Relaxed structures from a DFT study of Nb on Co's site at the prismatic ⟨a⟩ edge dislocation in Co (P63/mmc)

They can include metastable forms and reference structures, such as a clean host or a free molecule. Learned potentials proposed many of the starting structures, and made any amorphous part.

The defect in the dipole's cell (Co647Nb, net moment 1068.5 μB), relaxed in RPBE with the first 418 atoms held:
648
Lattice="34.2018 0 0 1.196 26.1624 0 0 0 8.156" pbc="T T T"
Co 17.907 1.325 0.001
Co 15.282 1.448 0.001
Co 33.582 1.363 0.001
Co 2.027 1.491 0.001
Co 4.681 1.609 0.001
Co 12.645 1.569 0.001
Co 7.336 1.68 0.001
Co 10.004 1.654 0.001
Co 19.279 3.416 0.001
Co 32.184 3.433 0.001
Co 0.604 3.548 0.001
Co 16.681 3.523 0.001
Co 14.055 3.643 0.001
Co 3.256 3.677 0.001
Co 5.948 3.788 0.001
Co 8.689 3.794 0.001
Co 11.393 3.764 0.001
Co 20.625 5.539 0.001
Co 23.17 5.476 0.001
Co 25.712 5.454 0
Co 28.258 5.478 0
Co 30.814 5.542 0
Co 18.069 5.632 0.001
Co 33.387 5.639 0
Co 15.489 5.74 0.001
Co 1.791 5.756 0
Co 4.462 5.893 0
Co 12.86 5.859 0.001
Co 7.307 5.96 0.001
Co 10.089 5.976 0.001
Co 24.451 7.643 0
Co 26.961 7.641 0
Co 21.945 7.691 0.001
Co 29.471 7.686 0
Co 19.448 7.778 0.001
Co 31.973 7.774 0
Co 16.964 7.889 0.001
Co 34.456 7.896 0.001
Co 14.511 8.026 0.001
Co 2.693 8.055 0.001
Co 12.108 8.194 0.001
Co 5.075 8.252 0.001
Co 7.418 8.374 0.002
Co 9.756 8.363 0.001
Co 25.699 9.824 0
Co 28.177 9.848 0
Co 20.755 9.941 0.001
Co 23.222 9.857 0
Co 30.647 9.928 0
Co 33.101 10.05 0.001
Co 18.301 10.056 0.001
Co 1.332 10.203 0.001
Co 15.864 10.191 0.001
Co 13.442 10.341 0.001
Co 3.75 10.373 0.001
Co 6.172 10.517 0.001
Co 11.025 10.488 0.001
Co 8.597 10.565 0.001
Co 19.579 12.227 0.001
Co 17.148 12.363 0.001
Co 34.24 12.359 0.001
Co 2.466 12.515 0.001
Co 14.72 12.501 0.001
Co 4.905 12.645 0.001
Co 12.286 12.629 0.001
Co 7.365 12.718 0.001
Co 9.833 12.71 0.001
Co 18.404 14.535 0.001
Co 1.202 14.665 0.001
Co 15.973 14.668 0.001
Co 3.648 14.791 0.001
Co 13.531 14.785 0.001
Co 6.114 14.875 0.001
Co 8.594 14.902 0.001
Co 11.071 14.87 0.001
Co 17.246 16.829 0.001
Co 2.369 16.935 0.001
Co 14.794 16.94 0.001
Co 4.845 17.024 0.001
Co 12.322 17.026 0.001
Co 7.337 17.072 0.001
Co 9.833 17.072 0.001
Co 16.109 19.079 0.001
Co 3.535 19.158 0.001
Co 6.054 19.223 0.001
Co 8.577 19.248 0.001
Co 11.097 19.229 0.001
Co 13.61 19.169 0.001
Co 4.732 21.344 0.001
Co 14.95 21.284 0.001
Co 7.291 21.399 0.001
Co 9.845 21.406 0.001
Co 12.396 21.365 0.001
Co 3.377 23.429 0.001
Co 16.319 23.366 0.001
Co 5.975 23.517 0.001
Co 11.141 23.542 0.001
Co 13.726 23.47 0.001
Co 8.561 23.56 0.001
Co 17.711 25.425 0.001
Co 1.986 25.481 0.001
Co 15.089 25.548 0.001
Co 4.62 25.599 0.001
Co 12.473 25.646 0.001
Co 7.243 25.683 0.001
Co 9.857 25.705 0.001
Co 16.566 0.744 2.04
Co 0.731 0.806 2.04
Co 3.376 0.924 2.04
Co 13.939 0.867 2.04
Co 6.025 1.021 2.04
Co 8.662 1.047 2.04
Co 11.309 0.97 2.04
Co 20.552 2.698 2.04
Co 30.901 2.732 2.04
Co 17.96 2.802 2.04
Co 33.513 2.845 2.04
Co 15.352 2.922 2.04
Co 1.942 2.969 2.04
Co 12.724 3.042 2.04
Co 4.597 3.087 2.04
Co 10.064 3.137 2.04
Co 7.308 3.195 2.04
Co 21.884 4.802 2.04
Co 24.435 4.759 2.039
Co 26.988 4.764 2.04
Co 29.547 4.817 2.04
Co 19.329 4.884 2.04
Co 32.116 4.905 2.04
Co 0.498 5.011 2.04
Co 16.766 4.986 2.04
Co 3.113 5.12 2.04
Co 14.178 5.092 2.04
Co 5.794 5.2 2.04
Co 8.76 5.176 2.04
Co 11.54 5.184 2.04
Co 23.183 6.936 2.039
Co 25.704 6.915 2.039
Co 28.227 6.94 2.039
Co 20.671 6.998 2.04
Co 30.746 7.003 2.039
Co 18.172 7.089 2.04
Co 33.251 7.098 2.04
Co 1.523 7.213 2.04
Co 15.695 7.195 2.04
Co 3.937 7.349 2.04
Co 13.263 7.314 2.04
Co 10.896 7.438 2.04
Co 6.281 7.463 2.041
Co 8.582 7.479 2.041
Co 21.96 9.141 2.04
Co 24.448 9.093 2.039
Co 26.944 9.091 2.039
Co 29.437 9.137 2.039
Co 19.489 9.227 2.04
Co 31.914 9.225 2.04
Co 17.037 9.339 2.04
Co 34.367 9.346 2.04
Co 2.593 9.495 2.04
Co 14.605 9.47 2.04
Co 12.192 9.616 2.04
Co 5.001 9.655 2.04
Co 9.791 9.741 2.04
Co 7.399 9.761 2.041
Co 20.752 11.383 2.04
Co 18.31 11.501 2.04
Co 33.081 11.494 2.04
Co 1.31 11.644 2.04
Co 15.879 11.634 2.04
Co 3.734 11.798 2.04
Co 13.454 11.774 2.04
Co 6.161 11.919 2.04
Co 11.028 11.897 2.04
Co 8.596 11.958 2.04
Co 17.136 13.806 2.04
Co 14.705 13.942 2.04
Co 2.472 13.952 2.04
Co 4.911 14.076 2.04
Co 7.362 14.142 2.04
Co 9.819 14.136 2.04
Co 12.267 14.062 2.04
Co 15.982 16.112 2.04
Co 3.635 16.233 2.04
Co 13.528 16.227 2.04
Co 6.105 16.314 2.04
Co 8.584 16.34 2.04
Co 11.061 16.309 2.04
Co 14.834 18.39 2.04
Co 4.811 18.475 2.04
Co 7.321 18.523 2.04
Co 9.83 18.522 2.04
Co 12.336 18.475 2.04
Co 16.21 20.536 2.04
Co 3.465 20.619 2.04
Co 13.654 20.628 2.04
Co 6.022 20.685 2.04
Co 8.568 20.71 2.04
Co 11.11 20.689 2.04
Co 4.695 22.818 2.04
Co 12.416 22.836 2.04
Co 14.999 22.752 2.04
Co 7.276 22.873 2.04
Co 9.846 22.879 2.04
Co 16.37 24.843 2.04
Co 3.33 24.912 2.04
Co 5.953 25.005 2.04
Co 8.555 25.049 2.04
Co 11.148 25.03 2.04
Co 13.756 24.95 2.04
Co 17.907 1.325 4.079
Co 15.282 1.448 4.079
Co 33.582 1.363 4.079
Co 2.027 1.491 4.079
Co 4.681 1.609 4.079
Co 12.645 1.569 4.079
Co 7.336 1.68 4.079
Co 10.004 1.654 4.079
Co 19.279 3.416 4.079
Co 32.184 3.433 4.079
Co 0.604 3.548 4.078
Co 16.681 3.523 4.079
Co 14.055 3.643 4.079
Co 3.256 3.677 4.079
Co 5.948 3.788 4.079
Co 8.689 3.794 4.079
Co 11.393 3.764 4.079
Co 20.625 5.539 4.079
Co 23.17 5.476 4.079
Co 25.712 5.454 4.078
Co 28.258 5.478 4.078
Co 30.814 5.542 4.078
Co 18.069 5.632 4.079
Co 33.387 5.639 4.078
Co 15.489 5.74 4.079
Co 1.791 5.756 4.078
Co 4.462 5.893 4.078
Co 12.86 5.859 4.079
Co 7.307 5.96 4.079
Co 10.089 5.976 4.079
Co 24.451 7.643 4.078
Co 26.961 7.641 4.078
Co 21.945 7.691 4.079
Co 29.471 7.686 4.078
Co 19.448 7.778 4.079
Co 31.973 7.774 4.078
Co 16.964 7.889 4.079
Co 34.456 7.897 4.079
Co 14.511 8.026 4.079
Co 2.693 8.055 4.079
Co 12.108 8.194 4.079
Co 5.075 8.252 4.079
Co 7.418 8.374 4.08
Co 9.756 8.363 4.079
Co 25.699 9.824 4.078
Co 28.177 9.848 4.078
Co 20.755 9.941 4.079
Co 23.222 9.857 4.078
Co 30.647 9.928 4.078
Co 33.101 10.05 4.079
Co 18.301 10.056 4.079
Co 1.332 10.203 4.079
Co 15.864 10.191 4.079
Co 13.442 10.341 4.079
Co 3.75 10.373 4.079
Co 6.172 10.517 4.079
Co 11.025 10.488 4.079
Co 8.597 10.565 4.079
Co 19.579 12.227 4.079
Co 17.148 12.363 4.079
Co 34.24 12.359 4.079
Co 2.466 12.515 4.079
Co 14.72 12.501 4.079
Co 4.905 12.645 4.079
Co 12.286 12.629 4.079
Co 7.365 12.718 4.079
Co 9.833 12.71 4.079
Co 18.404 14.535 4.079
Co 1.202 14.665 4.079
Co 15.973 14.668 4.079
Co 3.648 14.791 4.079
Co 13.531 14.785 4.079
Co 6.114 14.875 4.079
Co 8.594 14.902 4.079
Co 11.071 14.87 4.079
Co 17.246 16.829 4.079
Co 2.369 16.935 4.079
Co 14.794 16.94 4.079
Co 4.845 17.024 4.079
Co 12.322 17.026 4.079
Co 7.337 17.072 4.079
Co 9.833 17.072 4.079
Co 16.109 19.079 4.079
Co 3.535 19.158 4.079
Co 6.054 19.223 4.079
Co 8.577 19.248 4.079
Co 11.097 19.229 4.079
Co 13.61 19.169 4.079
Co 4.732 21.344 4.079
Co 14.95 21.284 4.079
Co 7.291 21.399 4.079
Co 9.845 21.406 4.079
Co 12.396 21.365 4.079
Co 3.377 23.429 4.079
Co 16.319 23.366 4.079
Co 5.975 23.517 4.079
Co 11.141 23.542 4.079
Co 13.726 23.47 4.079
Co 8.561 23.56 4.079
Co 17.711 25.425 4.079
Co 1.986 25.481 4.079
Co 15.089 25.548 4.079
Co 4.62 25.599 4.079
Co 12.473 25.646 4.079
Co 7.243 25.683 4.079
Co 9.857 25.705 4.079
Co 16.566 0.744 6.118
Co 0.731 0.806 6.118
Co 3.376 0.924 6.118
Co 13.939 0.867 6.118
Co 6.025 1.021 6.118
Co 8.662 1.047 6.118
Co 11.309 0.97 6.118
Co 20.552 2.698 6.118
Co 30.901 2.732 6.118
Co 17.96 2.802 6.118
Co 33.513 2.845 6.118
Co 15.352 2.922 6.118
Co 1.942 2.969 6.118
Co 12.724 3.042 6.118
Co 4.597 3.087 6.118
Co 10.064 3.137 6.118
Co 7.308 3.195 6.118
Co 21.884 4.802 6.118
Co 24.435 4.759 6.117
Co 26.988 4.764 6.118
Co 29.547 4.817 6.118
Co 19.329 4.884 6.118
Co 32.116 4.905 6.118
Co 0.498 5.011 6.118
Co 16.766 4.986 6.118
Co 3.113 5.12 6.118
Co 14.178 5.092 6.118
Co 5.794 5.2 6.118
Co 8.76 5.176 6.118
Co 11.54 5.184 6.118
Co 23.183 6.936 6.117
Co 25.704 6.915 6.117
Co 28.227 6.94 6.117
Co 20.671 6.998 6.118
Co 30.746 7.003 6.117
Co 18.172 7.089 6.118
Co 33.251 7.098 6.118
Co 1.523 7.213 6.118
Co 15.695 7.195 6.118
Co 3.937 7.349 6.118
Co 13.263 7.314 6.118
Co 10.896 7.438 6.118
Co 6.281 7.463 6.119
Co 8.582 7.479 6.119
Co 21.96 9.141 6.118
Co 24.448 9.093 6.117
Co 26.944 9.091 6.117
Co 29.437 9.137 6.117
Co 19.489 9.227 6.118
Co 31.914 9.225 6.118
Co 17.037 9.339 6.118
Co 34.367 9.346 6.118
Co 2.593 9.495 6.118
Co 14.605 9.47 6.118
Co 12.192 9.616 6.118
Co 5.001 9.655 6.118
Co 9.791 9.741 6.118
Co 7.399 9.761 6.119
Co 20.752 11.383 6.118
Co 18.31 11.501 6.118
Co 33.081 11.494 6.118
Co 1.31 11.644 6.118
Co 15.879 11.634 6.118
Co 3.734 11.798 6.118
Co 13.454 11.774 6.118
Co 6.161 11.919 6.118
Co 11.028 11.897 6.118
Co 8.596 11.958 6.118
Co 17.136 13.806 6.118
Co 14.705 13.942 6.118
Co 2.472 13.952 6.118
Co 4.911 14.076 6.118
Co 7.362 14.142 6.118
Co 9.819 14.136 6.118
Co 12.267 14.062 6.118
Co 15.982 16.112 6.118
Co 3.635 16.233 6.118
Co 13.528 16.227 6.118
Co 6.105 16.314 6.118
Co 8.584 16.34 6.118
Co 11.061 16.309 6.118
Co 14.834 18.39 6.118
Co 4.811 18.475 6.118
Co 7.321 18.523 6.118
Co 9.83 18.522 6.118
Co 12.336 18.475 6.118
Co 16.21 20.536 6.118
Co 3.465 20.619 6.118
Co 13.654 20.628 6.118
Co 6.022 20.685 6.118
Co 8.568 20.71 6.118
Co 11.11 20.689 6.118
Co 4.695 22.818 6.118
Co 12.416 22.836 6.118
Co 14.999 22.752 6.118
Co 7.276 22.873 6.118
Co 9.846 22.879 6.118
Co 16.37 24.843 6.118
Co 3.33 24.912 6.118
Co 5.953 25.005 6.118
Co 8.555 25.049 6.118
Co 11.148 25.03 6.118
Co 13.756 24.95 6.118
Co 23.14 1.12 0.001
Co 25.721 1.089 0.001
Co 28.306 1.132 0.001
Co 20.516 1.227 0
Co 30.945 1.25 0
Co 21.869 3.327 0.001
Co 24.437 3.279 0
Co 26.998 3.282 0
Co 29.575 3.335 0.001
Co 24.463 12.032 0
Co 26.919 12.022 0
Co 22.016 12.11 0.001
Co 29.372 12.083 0
Co 31.811 12.204 0.001
Co 25.689 14.211 -0.001
Co 23.257 14.28 0.002
Co 20.831 14.399 0.001
Co 30.552 14.358 0.002
Co 32.975 14.511 0.001
Co 24.5 16.441 0.007
Co 29.292 16.502 0.008
Co 19.68 16.699 0.001
Co 34.123 16.81 0.001
Co 23.405 18.732 0.005
Co 30.374 18.8 0.005
Co 21.024 18.856 0.002
Co 32.779 18.944 0.001
Co 18.583 18.969 0.001
Co 1.041 19.062 0.001
Co 22.636 20.988 0
Co 31.225 21.04 0
Co 20.057 21.078 0.001
Co 17.5 21.183 0.001
Co 33.806 21.152 0.001
Co 2.171 21.259 0.001
Co 26.93 22.78 0.017
Co 21.504 23.149 -0.001
Co 32.362 23.203 -0.001
Co 18.906 23.255 0.001
Co 34.976 23.322 0.001
Co 25.621 25.065 0.002
Co 28.221 25.074 0.002
Co 20.319 25.317 0
Co 33.555 25.363 0
Co 24.425 0.434 2.04
Co 27.021 0.446 2.04
Co 21.796 0.531 2.04
Co 19.182 0.63 2.04
Co 29.659 0.566 2.04
Co 32.293 0.685 2.04
Co 23.143 2.616 2.04
Co 25.717 2.589 2.04
Co 28.295 2.632 2.04
Co 23.211 11.299 2.039
Co 25.687 11.264 2.039
Co 28.168 11.287 2.039
Co 30.635 11.367 2.039
Co 26.918 13.447 2.039
Co 22.001 13.547 2.039
Co 24.45 13.461 2.039
Co 29.38 13.512 2.039
Co 31.82 13.642 2.04
Co 19.567 13.67 2.04
Co 34.247 13.798 2.04
Co 25.692 15.603 2.039
Co 28.124 15.636 2.039
Co 23.266 15.7 2.039
Co 20.848 15.836 2.04
Co 30.544 15.787 2.039
Co 18.422 15.978 2.04
Co 32.96 15.951 2.04
Co 1.187 16.106 2.04
Co 24.569 17.845 2.039
Co 26.895 17.764 2.039
Co 29.221 17.923 2.039
Co 22.192 17.993 2.039
Co 19.776 18.144 2.04
Co 31.61 18.098 2.04
Co 17.316 18.275 2.04
Co 34.043 18.258 2.04
Co 2.316 18.383 2.04
Co 23.972 20.19 2.039
Co 21.348 20.309 2.04
Nb 26.936 20.28 2.039
Co 29.922 20.26 2.04
Co 18.759 20.421 2.04
Co 32.527 20.397 2.04
Co 35.112 20.517 2.04
Co 22.806 22.428 2.04
Co 25.436 22.386 2.04
Co 28.425 22.401 2.04
Co 20.188 22.528 2.04
Co 31.066 22.494 2.04
Co 17.587 22.646 2.04
Co 33.691 22.613 2.04
Co 2.099 22.729 2.04
Co 26.923 24.424 2.04
Co 24.227 24.537 2.04
Co 21.601 24.615 2.04
Co 29.622 24.568 2.04
Co 18.984 24.726 2.04
Co 32.266 24.678 2.04
Co 34.901 24.8 2.04
Co 23.14 1.12 4.079
Co 25.721 1.089 4.079
Co 28.306 1.132 4.079
Co 20.516 1.227 4.08
Co 30.945 1.25 4.08
Co 21.869 3.327 4.079
Co 24.437 3.279 4.079
Co 26.998 3.282 4.079
Co 29.575 3.335 4.079
Co 24.463 12.032 4.079
Co 26.919 12.022 4.078
Co 22.016 12.11 4.078
Co 29.372 12.082 4.078
Co 31.811 12.204 4.078
Co 25.689 14.21 4.079
Co 28.124 14.24 4.08
Co 23.257 14.28 4.077
Co 20.831 14.399 4.079
Co 30.552 14.358 4.077
Co 32.975 14.511 4.079
Co 24.5 16.441 4.071
Co 26.895 16.4 4.08
Co 29.292 16.502 4.07
Co 22.096 16.563 4.08
Co 19.681 16.699 4.079
Co 31.7 16.659 4.08
Co 34.123 16.81 4.079
Co 23.405 18.732 4.074
Co 25.735 18.676 4.116
Co 28.032 18.69 4.123
Co 30.374 18.8 4.074
Co 21.024 18.856 4.077
Co 32.779 18.944 4.078
Co 18.584 18.969 4.079
Co 1.042 19.062 4.079
Co 25.215 20.933 4.095
Co 28.646 20.93 4.096
Co 22.636 20.988 4.08
Co 31.225 21.04 4.079
Co 20.057 21.078 4.079
Co 17.5 21.183 4.079
Co 33.806 21.152 4.079
Co 2.171 21.259 4.079
Co 26.93 22.78 4.063
Co 21.504 23.149 4.08
Co 24.128 23.06 4.082
Co 29.723 23.081 4.082
Co 32.362 23.203 4.08
Co 18.906 23.255 4.079
Co 34.975 23.322 4.079
Co 25.621 25.065 4.078
Co 28.221 25.074 4.077
Co 22.939 25.214 4.081
Co 30.91 25.24 4.08
Co 20.319 25.317 4.08
Co 33.554 25.363 4.079
Co 24.425 0.428 6.118
Co 27.021 0.44 6.118
Co 21.801 0.524 6.118
Co 19.184 0.628 6.118
Co 29.655 0.559 6.118
Co 32.292 0.683 6.118
Co 23.144 2.613 6.118
Co 25.717 2.587 6.118
Co 28.295 2.63 6.118
Co 23.212 11.299 6.117
Co 25.687 11.264 6.117
Co 28.167 11.287 6.117
Co 30.634 11.367 6.117
Co 26.918 13.446 6.117
Co 22 13.544 6.117
Co 24.451 13.461 6.117
Co 29.379 13.513 6.117
Co 31.82 13.64 6.117
Co 19.566 13.67 6.118
Co 34.247 13.797 6.118
Co 25.695 15.609 6.117
Co 28.12 15.645 6.117
Co 23.265 15.691 6.117
Co 20.847 15.835 6.117
Co 30.544 15.778 6.117
Co 18.421 15.978 6.118
Co 32.961 15.95 6.118
Co 1.188 16.105 6.118
Co 24.539 17.806 6.117
Co 26.89 17.803 6.117
Co 29.249 17.882 6.117
Co 22.183 17.993 6.117
Co 19.773 18.144 6.118
Co 31.617 18.099 6.118
Co 17.315 18.275 6.118
Co 34.045 18.257 6.118
Co 2.316 18.383 6.118
Co 24.006 20.158 6.117
Co 29.897 20.231 6.118
Co 21.355 20.307 6.118
Co 26.939 20.279 6.117
Co 18.761 20.421 6.118
Co 32.523 20.397 6.118
Co 35.11 20.518 6.118
Co 25.5 22.342 6.118
Co 22.823 22.411 6.118
Co 28.368 22.358 6.118
Co 20.191 22.527 6.118
Co 31.052 22.479 6.118
Co 17.588 22.646 6.118
Co 33.689 22.612 6.118
Co 2.098 22.729 6.118
Co 26.924 24.414 6.117
Co 24.246 24.514 6.118
Co 29.604 24.546 6.118
Co 21.608 24.609 6.118
Co 18.986 24.725 6.118
Co 32.26 24.673 6.118
Co 34.9 24.8 6.118
Co 25.734 18.676 8.118
Co 28.032 18.69 8.111
Co 25.215 20.934 8.14
Co 28.646 20.93 8.139
Co 28.124 14.24 8.155
Co 26.895 16.4 8.155
Co 22.096 16.563 8.155
Co 31.7 16.659 8.155
Co 24.128 23.06 8.154
Co 29.723 23.081 8.153
Co 22.939 25.214 8.155
Co 30.91 25.24 8.155
